Simulation summary

When a gain peak (mostly the antisymmetric Si-O stretch of O bonded to two Si) in the infrared difference spectrum (after less before, reacting groups only, field normal to the surface, 20 cm-1 line width) of the step SiMe3(NMe2) → SiMe3* + NMe2* on clean α-quartz SiO2(0001), its surface capped by siloxane (Si-O-Si) bridges (1.4 nm² surface cell) is calculated with r²SCAN+rVV10 (remark: such values missed their lab check in r2SCAN+rVV10; the product may have lower forms), the harmonic wavenumber is 1093 cm-1.